Formula, Space group, Theory, Result
(CH3)3GeN(CH3)2 (T = 150 °C), -, B3LYP-D3(BJ), TS energy on the oxide surface 0.00 eV; oxide-surface reaction energy -0.65 eV
Y10Mg11In12O44, #2, NEVPT2, Ni²⁺ ³A_2 → ³T_1(F) transition energy 1.33 eV; Ni²⁺ ³T_1(P) band position 3.02 eV